## 4H-SiC, P_C-F_C complex, 4H polytype, charge +1, spin 1/2, on the quasi-cubic site of C and the quasi-cubic site of C, about C1 symmetry, nucleus: C with 4 Si at 1.86 to 1.90 Å, 1.86 Å from the atom with the most spin
PBEsol on HSE06 geometries results
isotropic HFCC for ¹³C: 32.9 MHz
anisotropic ¹³C HFC A_aniso (A∥ = A_iso + 2A_aniso): 4.16 MHz
Voronoi atomic spin population ρ: 0.059 electrons